DFT results

BaSrZrO4 (I4mm) was studied in r2SCAN meta-GGA, where its occupation n_5p per Ba atom equals 5.9, its centre of gravity of the occupied Ba 5p states with respect to the top of the valence band equals -10.45 eV, its occupation n_4d per Zr atom equals 1.9, its centre of gravity of the occupied Zr 4d states with respect to the top of the valence band equals -2.69 eV, its occupation n_2p per O atom equals 5.2 and its centre of gravity of the occupied O 2p states with respect to the top of the valence band equals -1.43 eV.
CaPt2Sn2 (P2_1/m) was studied in r2SCAN meta-GGA, where its occupation n_5d per Pt atom equals 9.1, its occupied Pt 5d band center relative to the Fermi level equals -3.58 eV, its occupation n_5s per Sn atom equals 1.5, its occupied Sn 5s band center relative to the Fermi level equals -7.85 eV, its occupation n_5p per Sn atom equals 2.9 and its occupied Sn 5p band center relative to the Fermi level equals -3.48 eV.
BaRh4Se8 (C2/m) was studied in r2SCAN meta-GGA, where its occupation n_5p per Ba atom equals 6.0, its centre of gravity of the occupied Ba 5p states with respect to the top of the valence band equals -13.66 eV, its occupation n_4d per Rh atom equals 7.9, its centre of gravity of the occupied Rh 4d states with respect to the top of the valence band equals -2.69 eV, its occupation n_4p per Se atom equals 4.4 and its centre of gravity of the occupied Se 4p states with respect to the top of the valence band equals -3.42 eV.
TiRuGe (Ima2) was studied in r2SCAN meta-GGA, where its occupation n_4p per Ge atom equals 3.0 and its occupied Ge 4p band center relative to the Fermi level equals -3.84 eV.
Within r2SCAN meta-GGA, CrGa2Al8 (C2/m) is found to have an occupation n_3p per Al atom of 2.1 and an occupied Al 3p band center relative to the Fermi level of -4.44 eV.
Within r2SCAN+rVV10, BaAgBr3 (C2/m) is found to have an occupation n_4d per Ag atom of 9.9, a centre of gravity of the occupied Ag 4d states with respect to the top of the valence band of -2.03 eV, an occupation n_5p per Ba atom of 6.0, a centre of gravity of the occupied Ba 5p states with respect to the top of the valence band of -11.94 eV, an occupation n_4p per Br atom of 5.7 and a centre of gravity of the occupied Br 4p states with respect to the top of the valence band of -2.03 eV.
ZnInAlS4 (I-4) was studied in r2SCAN meta-GGA, where its occupation n_3p per S atom equals 4.8 and its centre of gravity of the occupied S 3p states with respect to the top of the valence band equals -1.96 eV.
Y2TaNi9 (P4/mmm) was studied in r2SCAN meta-GGA, where its occupation n_4d per Y atom equals 2.6, its occupied Y 4d band center relative to the Fermi level equals -2.66 eV, its occupation n_5d per Ta atom equals 4.1, its occupied Ta 5d band center relative to the Fermi level equals -3.49 eV, its occupation n_3d per Ni atom equals 8.9 and its occupied Ni 3d band center relative to the Fermi level equals -1.79 eV.
Within r2SCAN meta-GGA, La3Au4Al4 (Immm) is found to have an occupation n_5d per La atom of 2.1, an occupied La 5d band center relative to the Fermi level of -2.26 eV, an occupation n_4f per La atom of 0.2, an occupied La 4f band center relative to the Fermi level of -1.80 eV, an occupation n_5d per Au atom of 9.5 and an occupied Au 5d band center relative to the Fermi level of -5.30 eV.
Within r2SCAN meta-GGA, PdAu2Bi2 (C2/m) is found to have an occupation n_4d per Pd atom of 9.4, an occupied Pd 4d band center relative to the Fermi level of -2.94 eV, an occupation n_5d per Au atom of 9.7, an occupied Au 5d band center relative to the Fermi level of -4.52 eV, an occupation n_6s per Bi atom of 1.9 and an occupied Bi 6s band center relative to the Fermi level of -10.98 eV.
La2Ag6Ga3 (P-62m) was studied in r2SCAN meta-GGA, where its occupation n_5d per La atom equals 2.2, its occupied La 5d band center relative to the Fermi level equals -2.14 eV, its occupation n_4f per La atom equals 0.1, its occupied La 4f band center relative to the Fermi level equals -1.69 eV, its occupation n_4d per Ag atom equals 9.8 and its occupied Ag 4d band center relative to the Fermi level equals -5.04 eV.
La3Rh2Pd2Ge4 (Immm) was studied in r2SCAN meta-GGA, where its occupation n_4d per Pd atom equals 9.2, its occupied Pd 4d band center relative to the Fermi level equals -3.45 eV, its occupation n_4s per Ge atom equals 1.3, its occupied Ge 4s band center relative to the Fermi level equals -8.96 eV, its occupation n_4p per Ge atom equals 2.8 and its occupied Ge 4p band center relative to the Fermi level equals -2.93 eV.
Within r2SCAN meta-GGA, strontium gallate (SrGa2O4) (P2_1/c) is found to have an occupation n_4s per Ga atom of 0.5, a centre of gravity of the occupied Ga 4s states with respect to the top of the valence band of -4.89 eV, an occupation n_4p per Ga atom of 0.8, a centre of gravity of the occupied Ga 4p states with respect to the top of the valence band of -2.74 eV, an occupation n_2p per O atom of 5.1 and a centre of gravity of the occupied O 2p states with respect to the top of the valence band of -1.51 eV.
Within r2SCAN+U, Cs2PuO3 (Cmc2_1) is found to have an occupation n_2p per O atom of 4.9 and a centre of gravity of the occupied O 2p states with respect to the top of the valence band of -2.08 eV.
Ba6IrS2I3 (C2/m) was studied in r2SCAN+rVV10, where its occupation n_5p per Ba atom equals 6.0, its occupied Ba 5p band center relative to the Fermi level equals -14.68 eV, its occupation n_5d per Ir atom equals 8.8, its occupied Ir 5d band center relative to the Fermi level equals -2.32 eV, its occupation n_3p per S atom equals 5.4 and its occupied S 3p band center relative to the Fermi level equals -3.99 eV.
Ti4NiPd (P4/mmm) was studied in r2SCAN meta-GGA, where its occupation n_3d per Ti atom equals 2.9, its occupied Ti 3d band center relative to the Fermi level equals -1.54 eV, its occupation n_3d per Ni atom equals 8.8, its occupied Ni 3d band center relative to the Fermi level equals -2.49 eV, its occupation n_4d per Pd atom equals 9.2 and its occupied Pd 4d band center relative to the Fermi level equals -4.06 eV.
Ca2Ni2Ir (C2/c) was studied in r2SCAN meta-GGA, where its occupation n_3d per Ni atom equals 9.0, its occupied Ni 3d band center relative to the Fermi level equals -1.72 eV, its occupation n_5d per Ir atom equals 8.4 and its occupied Ir 5d band center relative to the Fermi level equals -2.73 eV.
C20H10O2 (C2/c) was studied in r2SCAN+rVV10, where its occupation n_2p per C atom equals 2.6, its centre of gravity of the occupied C 2p states with respect to the top of the valence band equals -5.73 eV, its occupation n_1s per H atom equals 0.7, its centre of gravity of the occupied H 1s states with respect to the top of the valence band equals -6.74 eV, its occupation n_2p per O atom equals 4.0 and its centre of gravity of the occupied O 2p states with respect to the top of the valence band equals -6.16 eV.
Within r2SCAN meta-GGA, parkerite-type Pd3Bi2Se2 is found to have an occupation n_4p per Se atom of 4.4 and an occupied Se 4p band center relative to the Fermi level of -3.60 eV.
Within r2SCAN meta-GGA, Ag6Au5Sn (Immm) is found to have an occupation n_4d per Ag atom of 9.9, an occupied Ag 4d band center relative to the Fermi level of -4.79 eV, an occupation n_5d per Au atom of 9.8, an occupied Au 5d band center relative to the Fermi level of -4.42 eV, an occupation n_5s per Sn atom of 1.7 and an occupied Sn 5s band center relative to the Fermi level of -7.51 eV.
Within r2SCAN meta-GGA, Ca2Ni4ZnP3 (P-4m2) is found to have an occupation n_3d per Ni atom of 9.0, an occupied Ni 3d band center relative to the Fermi level of -2.21 eV, an occupation n_3d per Zn atom of 10, an occupied Zn 3d band center relative to the Fermi level of -7.79 eV, an occupation n_3p per P atom of 4.2 and an occupied P 3p band center relative to the Fermi level of -4.33 eV.
Cu3PTe4 (Pmn2_1) was studied in r2SCAN+rVV10, where its occupation n_5p per Te atom equals 4.4 and its occupied Te 5p band center relative to the Fermi level equals -3.69 eV.
Within r2SCAN+rVV10, Na3HBrCl (P21/m) is found to have an occupation n_1s per H atom of 1.6, a centre of gravity of the occupied H 1s states with respect to the top of the valence band of -0.43 eV, an occupation n_4p per Br atom of 5.7, a centre of gravity of the occupied Br 4p states with respect to the top of the valence band of -2.42 eV, an occupation n_3p per Cl atom of 5.8 and a centre of gravity of the occupied Cl 3p states with respect to the top of the valence band of -3.06 eV.
Ag3B5O9 (P2_12_12_1) was studied in r2SCAN meta-GGA, where its occupation n_4d per Ag atom equals 9.9, its centre of gravity of the occupied Ag 4d states with respect to the top of the valence band equals -2.07 eV, its occupation n_2p per B atom equals 1.1, its centre of gravity of the occupied B 2p states with respect to the top of the valence band equals -6.38 eV, its occupation n_2p per O atom equals 4.9 and its centre of gravity of the occupied O 2p states with respect to the top of the valence band equals -4.27 eV.